Simulation summary

Formula, Symmetry, System, Theory, Theoretical smallest valence-to-conduction band gap at the same k-point [eV], measured
Pb4O2SBr2 (010), "C2/m, #12", 8.1 Å thick film, HSE06, 2.883, -
Ga5NAs4 (100), "Imm2, #44", 3.8 Å thick film, r2SCAN+SOC, 2.304, -
CaAgSb, Pnma, "(010) surface, 6.8 Å film", HSE06, 0.872, -
Al2Ga2InN5 (110), "I4mm, #107", 6.4 Å thick film, HSE06, 1.978, -
WSi2O6, "C2/c, #15", -, BLYP, 0.227, -
CuSbS, "Pnma, #62", -, HISS, 1.045, -
CuBaSeF, "P4/nmm, #129", -, HISS+SOC, 2.928, "band gap 3.0 eV (P4/nmm, 298 K, bulk, undoped)"
perovskite ScYO3 (001), -, 5.4 Å thick film, HSE12, 5.260, -